DFT results

Within DD-r2SCANH with spin-orbit coupling, Ga2Al4O9 in C2/m is found to have a bandgap difference (lowest direct − fundamental, DD-r2SCANH) of 0.10 eV.
Within r²SCAN, the (210) surface of MoRh2 in Pnma is found to have a work function φ of 4.7 eV.
Within r²SCAN, In1 N3 Sc4 in P6_3/mmc is found to have a net magnetization of 0.0 μB/atom.
Within Ziman's formula (on r2SCAN's electron-phonon coupling, with PBEsol's spin-orbit correction), Hf3 N1 Zn1 in Cmcm is found to have a temperature coefficient of the phonon-limited resistivity at room temperature (r2SCAN, with any spin-orbit correction) of 0.365 % per K.
Ba1 Br1 O2 Sb1 in Cmcm was studied in r2SCAN+rVV10, where its V/N equals 22 Å³ per atom.
CaNb2O6 in Pbcn was studied in GGA-PBEsol, where its net magnetization equals 0.0 μB/atom.
Within r2SCAN+rVV10, Cu3 In1 Te4(001) surface in P-4m2 is found to have an E_surf of 0.5 J m-2.
Sb1 Tl1(100) surface in C2/m was studied in r²SCAN, where its E_surf equals 0.1 J m-2.
monoclinic LiVO3 was studied in r2SCAN+U, where its electronic part of the relative permittivity (ε_el) equals 3.65, its min. optical phonon freq. equals -37 1/cm, its maximum zone-center phonon frequency with LO-TO splitting equals 1042 1/cm, its maximum principal refractive index n_max equals 2.01 and its largest principal component of the Born dynamical charge on vanadium equals 4.97 e.
Ag3 Ga8 Mg3 in Pm-3m was studied in r²SCAN, where its net magnetization equals 0.0 μB/atom.
P1 Se2 in P2_1 was studied in AMSET without the carriers' screening of phonons (r2SCAN's bands fitted to HSE06's, with spin-orbit coupling), where its fraction of hole scattering due to polar phonons in the pure crystal at 600 K equals 91 %, its best-to-worst-axis S²σ ratio at 600 K from AMSET, at the hole concentration that maximises the best-axis S²σ equals 4.4, its p-type PF_max (AMSET, best axis, 600 K) equals 11.8 μW/(cm K²), its hole conductivity σ_p from AMSET (10¹⁹ holes/cm³, 600 K) equals 9 S/cm and its hole mobility at p = 10¹⁹ cm⁻³ and 600 K (AMSET) equals 5 cm2/V·s.
C2 N3 Sc8 in C2/m was studied in GGA-PBEsol, where its V/N equals 14 Å³ per atom.